Computed values

Q: What does r2SCAN+rVV10 give for a surface Si atom (bonded to H, Si and Ge, and to Cl of the adsorbate; 0.1 Å below the adsorbate-free surface's top heavy atom) beside reacted GaCl3 (inserted into a surface Ge-Si bond) on Si$_{0.5}$Ge$_{0.5}$(100)-2×1 with 1 ML of H (one on every dimer atom) (areal coverage of 0.82 per square nanometer) (remark: one random arrangement of the alloy; other products may be lower)?
A: The Si-H bond distance is 1.49 angstrom, the length of the Si–Si bond is 2.35 angstrom, the Si-Ge bond distance is 2.39 angstrom and the distance from surface Si to the bonded Cl atom of the adsorbate is 2.13 angstrom.